Task: estimate the DFT-r2SCAN result for monoclinic NaLiAu2F8 [C2/m, monoclinic] (remark: doubtful: the cell and its end members may not have kept one structure).
Answer: energy of mixing from LiAuF4 and NaAuF4 in the C2/m structure 5.114 meV/atom